Simulation summary

GFN1-xTB (tight binding) run on rhombohedral Ti₃V₂CN₄ (R3m), +3.6% shear strain between [0001] and [1-100] finished: energy difference ΔE with respect to the unstrained lattice = 3.606 meV/atom, τ_shear = 3.759 GPa